one hafnium atom on an unsupported 1H-WS2 monolayer with two neighbouring sulfur vacancies on the upper side was studied in HSE06+rVV10 on r2SCAN+rVV10 geometries (remark: the same calculation in r2SCAN+rVV10 missed its lab check), where its E_sheet + E_free atom − E_sheet+atom at the most stable site equals 6.73 eV, its saddle-point energy for permeation relative to the free atom equals -2.04 eV, its relative energy of the deepest site (zero: adatom on pristine sheet) equals -4.74 eV and its transition-state energy for passing through the sheet, relative to an adatom on the pristine sheet equals -0.05 eV.
Within r2SCAN+rVV10, Bi single atom on freestanding 1H-MoS2 (monolayer) with a 21.8° tilt grain boundary of 5-7 dislocation cores and Mo-Mo bonds (remark: this method missed its lab check) is found to have an E_sheet + E_free atom − E_sheet+atom at the most stable site of 1.87 eV, a saddle-point energy for permeation relative to the free atom of 1.94 eV, an E_f at the lowest-energy site (μ_Bi = bulk Bi) of 0.67 eV, an E_TS for penetration vs. bulk Bi of 4.49 eV, a relative energy of the deepest site (zero: adatom on pristine sheet) of -1.55 eV and a transition-state energy for passing through the sheet, relative to an adatom on the pristine sheet of 2.27 eV.
Within rev-vdW-DF2 on r2SCAN+rVV10 geometries, one Cu atom on free-standing monolayer h-BN with a four-atom hole (one N and its three neighbours) whose 6 rim atoms each carry one H (remark: the same calculation in r2SCAN+rVV10 missed its lab check) is found to have an E_sheet + E_free atom − E_sheet+atom at the most stable site of 0.42 eV, a saddle-point energy for permeation relative to the free atom of 0.26 eV, a relative energy of the deepest site (zero: adatom on pristine sheet) of -0.08 eV and a transition-state energy for passing through the sheet, relative to an adatom on the pristine sheet of 0.61 eV.
Interstitial H paired with F substituting for Cu in Cu (copper) (space group Fm-3m) (108-site cell, 2.09 Å separation, no common host neighbours, H with 3 Cu neighbours) was studied in DFT (r2SCAN) (remark: not checked against measurements), where its E_b (positive if bound) equals 0.114 eV.
one In atom on a substrate-free 1T-SnS2 single layer with an isolated S vacancy in the upper atomic plane of S was studied in rev-vdW-DF2 on r2SCAN+rVV10 geometries (remark: the same calculation in r2SCAN+rVV10 missed its lab check), where its E_sheet + E_free atom − E_sheet+atom at the most stable site equals 2.58 eV, its saddle-point energy for permeation relative to the free atom equals -0.37 eV, its relative energy of the deepest site (zero: adatom on pristine sheet) equals -0.19 eV and its transition-state energy for passing through the sheet, relative to an adatom on the pristine sheet equals 2.02 eV.
Mo adatom on freestanding O-doped divacancy graphene with 4 O atoms substituted at the vacancy edge was studied in rev-vdW-DF2 on r2SCAN+rVV10 geometries (remark: the same calculation in r2SCAN+rVV10 missed its lab check; a lower state that displaces an atom of the sheet isn't counted), where its E_sheet + E_free atom − E_sheet+atom at the most stable site equals 2.29 eV and its relative energy of the deepest site (zero: adatom on pristine sheet) equals -1.93 eV.
Within HSE06+rVV10 on r2SCAN+rVV10 geometries, single Ga atom on suspended single-layer 1H-MoSe2 with one V_Se in the top face (remark: the same calculation in r2SCAN+rVV10 missed its lab check) is found to have an E_sheet + E_free atom − E_sheet+atom at the most stable site of 3.04 eV, a saddle-point energy for permeation relative to the free atom of 0.77 eV, a relative energy of the deepest site (zero: adatom on pristine sheet) of -1.69 eV and a transition-state energy for passing through the sheet, relative to an adatom on the pristine sheet of 2.12 eV.
Within HSE06+rVV10 on r2SCAN+rVV10 geometries, one Pb atom on defect-free freestanding single-layer GaS (remark: the same calculation in r2SCAN+rVV10 missed its lab check) is found to have an E_sheet + E_free atom − E_sheet+atom at the most stable site of 0.75 eV and a saddle-point energy for permeation relative to the free atom of 1.95 eV.
single Nb atom on free-standing graphene with a C monovacancy was studied in HSE06+rVV10 on r2SCAN+rVV10 geometries (remark: the same calculation in r2SCAN+rVV10 missed its lab check), where its E_sheet + E_free atom − E_sheet+atom at the most stable site equals 8.23 eV, its saddle-point energy for permeation relative to the free atom equals -4.03 eV, its relative energy of the deepest site (zero: adatom on pristine sheet) equals -7.03 eV and its transition-state energy for passing through the sheet, relative to an adatom on the pristine sheet equals -2.83 eV.
Within rev-vdW-DF2 on r2SCAN+rVV10 geometries, one Mn atom on suspended single-layer 1H-MoSe2 with a vacancy cluster of one Mo plus its six nearest-neighbour Se atoms (remark: the same calculation in r2SCAN+rVV10 missed its lab check; the empty opening is metastable; a lower state that displaces an atom of the sheet isn't counted) is found to have an E_sheet + E_free atom − E_sheet+atom at the most stable site of 4.76 eV and a relative energy of the deepest site (zero: adatom on pristine sheet) of -4.14 eV.
one Zn adatom on free-standing graphene with a H-saturated four-atom hole (one C and its three neighbours removed), one H per each of 6 edge atoms was studied in rev-vdW-DF2 on r2SCAN+rVV10 geometries (remark: the same calculation in r2SCAN+rVV10 missed its lab check), where its E_sheet + E_free atom − E_sheet+atom at the most stable site equals 0.16 eV, its saddle-point energy for permeation relative to the free atom equals 1.40 eV, its relative energy of the deepest site (zero: adatom on pristine sheet) equals -0.03 eV and its transition-state energy for passing through the sheet, relative to an adatom on the pristine sheet equals 1.53 eV.
Within rev-vdW-DF2 on r2SCAN+rVV10 geometries, a single In adatom on suspended graphene with a six-atom vacancy formed by removing one hexagonal ring (remark: the same calculation in r2SCAN+rVV10 missed its lab check) is found to have an E_sheet + E_free atom − E_sheet+atom at the most stable site of 5.44 eV and a relative energy of the deepest site (zero: adatom on pristine sheet) of -4.50 eV.
isolated Sc atom on a suspended pristine 1T-PtSe2 monolayer was studied in HSE06+rVV10 on r2SCAN+rVV10 geometries (remark: the same calculation in r2SCAN+rVV10 missed its lab check), where its E_sheet + E_free atom − E_sheet+atom at the most stable site equals 5.46 eV.
one Co atom on free-standing graphene with a divacancy was studied in RPBE on r2SCAN+rVV10 geometries (remark: the same calculation in r2SCAN+rVV10 missed its lab check), where its E_sheet + E_free atom − E_sheet+atom at the most stable site equals 4.45 eV, its saddle-point energy for permeation relative to the free atom equals -4.84 eV, its relative energy of the deepest site (zero: adatom on pristine sheet) equals -4.31 eV and its transition-state energy for passing through the sheet, relative to an adatom on the pristine sheet equals -4.70 eV.
a single Sn atom on freestanding graphene with a four-atom vacancy (one C atom and its three neighbours missing) was studied in r2SCAN+rVV10 (remark: this method missed its lab check), where its E_sheet + E_free atom − E_sheet+atom at the most stable site equals 2.37 eV, its E_f at the lowest-energy site (μ_Sn = bulk Sn) equals 1.02 eV and its relative energy of the deepest site (zero: adatom on pristine sheet) equals -1.91 eV.
Within rev-vdW-DF2 on r2SCAN+rVV10 geometries, Nb (single atom) / free-standing pristine 1L 1H-WSe2 (remark: the same calculation in r2SCAN+rVV10 missed its lab check; a lower state that displaces an atom of the sheet isn't counted) is found to have an E_sheet + E_free atom − E_sheet+atom at the most stable site of 2.53 eV.